* Sn3TeSeS2 (P-1, No. 2): r2SCAN (remark: doubtful: it includes the strain energy of another functional's geometry) alloy formation enthalpy from the C2/m parent compounds Sn3Te2S2 and Sn3Se2S2 6.936 meV/atom